Calculated properties

Ta₂FeCAs (#63) was studied in r2SCAN, where its energy of formation equals -0.41 eV per atom.
Be2AlF7 (C2/m) was studied in r2SCAN, where its energy of formation equals -3.62 eV per atom.
Within r2SCAN, Cs₂Pb₂Si₂O₇ (#164) is found to have an energy of formation of -2.32 eV per atom.
Within r2SCAN, Ba₃Ta₂O₈ (#166) is found to have an energy of formation of -3.23 eV per atom.
Within r2SCAN, Mn₅As₄ (#193) is found to have an energy of formation of -0.22 eV per atom.
Fe8Rh11 (I4/mmm) was studied in r2SCAN, where its energy of formation equals -0.16 eV per atom.
SrZnSi2N4 (P21) was studied in r2SCAN, where its energy of formation equals -1.10 eV per atom.
ThNCl (thorium nitride chloride) (#129) was studied in r2SCAN, where its energy of formation equals -2.44 eV per atom.
Within r²SCAN+U, NiVSiO₅ (#9) is found to have an energy of formation of -2.37 eV per atom.
Within r2SCAN, Cs₂BiInI₆ (#12) is found to have an energy of formation of -1.06 eV per atom.
Li2Fe4O7 (P21) was studied in r²SCAN+U, where its energy of formation equals -1.76 eV per atom.
Within HSE06, Sr₄Bi₂O (#139) is found to have an energy of formation of -1.60 eV per atom.
CaAl2Si2-type BaCd2As2 (P-3m1) was studied in r2SCAN, where its energy of formation equals -0.81 eV per atom.
LuNiP (#194) was studied in r2SCAN, where its energy of formation equals -1.29 eV per atom.
LiRuRhSb (P4/nmm) (no spin) was studied in r2SCAN, where its energy of formation equals -0.42 eV per atom.
LiFe₃Co₃P₄ (#187) was studied in r2SCAN, where its energy of formation equals -0.51 eV per atom.